DFT results

HgSn$_{8}$ (R$\bar{3}$m)
functional: r2SCAN+rVV10
B$_{0}$: 41 GPa

Ca$_{4}$PbTe$_{5}$ (I4/m)
functional: r2SCAN+rVV10
B$_{0}$: 42 GPa